Simulation summary

The (10-10) surface of C2NbTi in R-3m (slab thickness = 4.5 Å) was studied in DFT (LDA) (remark: doubtful: it includes the strain energy of another functional's geometry), where its surface energy equals 4.5 J/m².

The (110) surface of AgCu in P4/nmm (slab thickness = 7.9 Å) was studied in EAM (force field), where its surface energy equals 1.2 J/m².

The (110) surface of FeNiPt2 in Pmmm (slab thickness = 6.5 Å) was studied in PET-OMat-S (machine-learned potential), where its surface energy equals 1.7 J/m².

The (11-20) surface of InScO3 in R3c (8.1 Å film) was studied in MACE-MPA-0 (machine-learned potential), where its surface energy equals 1.3 J/m².

Within DFT (LDA), the (10-10) surface of hexagonal Ni2P (slab thickness = 5.0 Å) (remark: doubtful: it includes the strain energy of another functional's geometry) is found to have a surface energy of 1.8 J/m².

Within DFT (PBE), the (100) surface of Au9HgSn2 in C2 (slab thickness = 8.7 Å) is found to have a surface energy of 0.4 J/m².

The (010) surface of ordered Zr0.5Ti0.5Si in Pmn21 (slab thickness = 6.7 Å) was studied in DFT (PBE) (remark: doubtful: it includes the strain energy of another functional's geometry), where its surface energy equals 2.4 J/m².

Within RPBE, the (001) surface of CoCu2 in I4/mmm (5.6 Å film) (remark: doubtful: it includes the strain energy of another functional's geometry) is found to have a surface energy of 1.3 J/m².

Within MS2, the (11-20) surface of WC-type AsTa (slab thickness = 11.8 Å) (remark: doubtful: it includes the strain energy of another functional's geometry) is found to have a surface energy of 2.3 J/m².

Within PBE+D4, the (11-20) surface of AlAs3GaIn in P3m1 (slab thickness = 8.2 Å) is found to have a surface energy of 0.7 J/m².

The (100) surface of ordered Sn0.5Ge0.5 in C2/m (slab thickness = 16.1 Å) was studied in PW91 (remark: doubtful: it includes the strain energy of another functional's geometry), where its surface energy equals 0.4 J/m².

Within DFT (PBEsol), the (110) surface of W (slab thickness = 8.9 Å) is found to have a surface energy of 3.6 J/m². When W (Im-3m) is measured, the mean surface energy is 2.9 J/m².

The (110) surface of CrMo2 in I4/mmm (slab thickness = 6.5 Å) was studied in rVV10 (remark: doubtful: it includes the strain energy of another functional's geometry), where its surface energy equals 3.1 J/m².

Within DFT (PBEsol), the (001) surface of ordered Hf0.5Ti0.5O2 in P2/c (slab thickness = 10.1 Å) is found to have a surface energy of 1.2 J/m².

The (110) surface of TiRuNiGa in P4mm (6.5 Å film) was studied in DFT (PBEsol), where its surface energy equals 1.9 J/m².

Within rev-vdW-DF2, the (001) surface of AuSn2 in I4/mmm (slab thickness = 12.9 Å) is found to have a surface energy of 0.4 J/m².